- polar orthorhombic (Pca21) Hf0.5Zr0.5O2 with Sc on 6.25% of the cation sites and compensating vacancies on 1.56% of the O sites, (001) film at -1% biaxial strain, one quasi-random Hf15Zr15Sc2O63 cell, single domain, axis 1 the long one and 3 along the polarization as counted from fluorite: r2SCAN meta-GGA (remark: not checked against measurements) stiffness matrix element C11 401 GPa, stiffness matrix element C22 400 GPa, stiffness matrix element C33 410 GPa, stiffness matrix element C23 140 GPa, stiffness matrix element C13 123 GPa, stiffness matrix element C12 168 GPa
- uncovered (111) face of CoSi2 with a terminal silicon–cobalt–silicon trilayer, F atom (bonded to Si of the surface; one of 3 alike) of reacted ClF3 (split into Cl (on Si) and 3 × F (on Si)), coverage 0.91 per nm²: RPBE ΔSCF on r2SCAN+rVV10 geometries (remark: not checked against measurements; other products may be lower) F 1s binding energy shift relative to the average over inequivalent F atoms bonded to Cl in gas-phase ClF3, with the adsorbate-free surface's work function added -2.93 eV
- zinc-blende BP in F-43m, substitutional Cl on the P site, charge +2: PBEsol (partly with r2SCAN force constants) + T-matrix (remark: not checked against measurements; from a small supercell, whose images affect the defect strongly) phonon frequency at the scattering resonance 4.4 THz
- the reaction CH2CHCH2* → CH2CHCH* + H* on Si-terminated IrSi(011) (axes b < a < c): r2SCAN+rVV10//rev-vdW-DF2 (remark: the same calculation in rev-vdW-DF2 missed its lab check) transition-state energy relative to the adsorbed reactant 1.17 eV